orthorhombic MnCaNaO4 (No. 74) by r2SCAN+U => theoretical direct band gap 1.96 eV